Calculated properties

Crystal & Space group & Functional & Formation enthalpy [eV per atom] \\
\hline
CrN2 & P-6m2 & MACE-MPA-0+D3(BJ) (machine-learned potential) & -0.4 \\